{"compound": "BeCdSn₂SbAs₃", "space_group": "Cm, no. 8", "method": "DFT-HSE06", "BeCdSn₂As₄–BeCdSn₂Sb₄ mixing energy (I4̄2m endmembers as reference) [meV/atom]": 13.88}